Compound; Symmetry; System; Method; Smallest distance between the centers of two waveguides for 633 nm light [nm]
La4HfTiNb2O6N6; P1, No. 1; gap: HSE06, wavelength: 633, height: 127; MPB, on r²SCAN with the gap of HSE06; 582